DFT results

RbInP [C2/m] was studied in PBEsol, where its lowest optical phonon at the zone centre (negative if imaginary) equals 60.34 cm⁻¹.
Within PET-OMat-S (machine-learned potential), Ta4MnRu [Pmmn] is found to have a bulk modulus of 226 GPa.
Within r2SCAN, Ti2PSb [P63/mmc] is found to have a lattice constant a of 3.642 Å, a lattice constant c of 12.56 Å, a density of 5.720 g/cm³, a mean distance to the nearest neighbour of 2.545 Å, a shortest distance from Sb to its first shell of neighbours of 2.817 Å and a longest distance from Sb to its first shell of neighbours of 2.817 Å.
C10H8As3O6Nb [C2] was studied in rev-vdW-DF2, where its calculated smallest direct gap equals 1.657 eV.
C10H8As3O6Ta [C2] was studied in r²SCAN+D3(BJ), where its energy of formation equals -0.25 eV per atom.
Ru2Cu7Al3 [I-4m2] (+2% biaxial strain parallel to (001)) was studied in PBEsol, where its volume equals 12.4 Å³ per atom.
Within HSE06, potassium niobate [P4mm] is found to have a lattice constant a of 3.955 Å, a lattice constant c of 4.135 Å, a density of 4.620 g/cm³, a mean distance to the nearest neighbour of 2.078 Å, a shortest distance from Nb to its first shell of neighbours of 1.821 Å and a longest distance from Nb to its first shell of neighbours of 2.315 Å. Measurements on KNbO3 (P4mm) find a = 4.002, c = 4.064 Å (tetragonal perovskite). Measurements on KNbO3 (rhombic, Amm2) find a density of 4.64 g/cm³.
arsenic monosulfide [C2/c] (at p = 3 GPa) was studied in r2SCAN (remark: doubtful), where its mean electron mass equals 0.50 electron masses.
ScZrP2 [R-3m] was studied in MACE-MPA-0 (machine-learned potential), where its bulk modulus equals 109 GPa.
Within rMS-RPBEl, TiNiCo2 [P4/mmm] (at p = 2.5 GPa) is found to have a volume of 11.4 Å³ per atom.
strontium trisulfide [P-421m] was studied in AM05, where its elastic Debye temperature equals 348.2 K.
Within WC, Sc2HfIn [P4/mmm] is found to have a bulk modulus of 81 GPa.